First-principles data

* TaScPb2O6 (11-20) surface [R3]: HSE06, with the vacuum from r2SCAN ionization energy of the lowest-energy surface (HSE06) 6.24 eV, EA (HSE06) 2.11 eV
* SrCdSnS4 [I-4], (100) surface: HSE06, with the vacuum from r2SCAN+rVV10 ionization energy of the lowest-energy surface (HSE06) 6.90 eV, EA (HSE06) 4.30 eV
* KAsO2 (100) surface [Pbcm]: HSE06, with the vacuum from r2SCAN+rVV10 ionization energy of the lowest-energy surface (HSE06) 6.38 eV, EA (HSE06) 1.36 eV
* delafossite ScCuO2 (01-12) surface [R-3m]: HSE06, with the vacuum from r2SCAN ionization energy of the lowest-energy surface (HSE06) 5.52 eV, EA (HSE06) 1.88 eV
* BiLi2K4Sb (010) surface [Amm2]: HSE06, with the vacuum from r2SCAN+rVV10 ionization energy of the lowest-energy surface (HSE06) 2.61 eV, EA (HSE06) 1.26 eV
* SnSrLi2S4 (100) surface [I-42m]: HSE06, with the vacuum from r2SCAN+rVV10 ionization energy of the lowest-energy surface (HSE06) 7.28 eV, EA (HSE06) 3.63 eV
* Cu3Rb3Sb2 (0001) surface [R-3m]: HSE06, with the vacuum from r2SCAN+rVV10 ionization energy of the lowest-energy surface (HSE06) 3.15 eV, EA (HSE06) 1.27 eV
* Ga2BeSe4 (001) surface [P-42m]: HSE06, with the vacuum from r2SCAN+rVV10 ionization energy of the lowest-energy surface (HSE06) 6.80 eV, EA (HSE06) 4.41 eV
* Tl3NbS4 [I-43m], (110) surface: HSE06, with the vacuum from r2SCAN+rVV10 ionization energy of the lowest-energy surface (HSE06) 5.80 eV, EA (HSE06) 2.67 eV